Simulation summary

Task: estimate the PET-OMat-S (machine-learned potential) result for GeAs5 (C2/m, No. 12) (remark: doubtful: the cell and its end members may not have kept one structure).
Answer: enthalpy of mixing ΔH_mix with respect to pure R-3m germanium and R-3m arsenic -18.31 meV per atom